Al2O3 (amorphous, 7.2 surface OH per nm²), surface Al atom (bonded to 5 O, and to O of the adsorbate; 1.8 Å below the adsorbate-free surface's top heavy atom) beside intact adsorbed Hf(OMe)4, areal coverage of 0.90 per square nanometer | r2SCAN on r2SCAN+rVV10 geometries (remark: one small patch, and a learned potential made the glass; the surface is metastable, as it has a lower form; partly dissociated, with a bond stretched by over 18%; a bond of the surface opens) | ground-state Bader charge of Al 2.51 e | Bader charge on core-ionised Al, counting the hole's positive charge 2.95 e